When ordered Li₂Se₀.₈S₀.₂ (R-3m) is calculated with r²SCAN, the hole mass (in the ab plane) is 1.1 m_e and the hole mass (along c) is 9.8 m_e.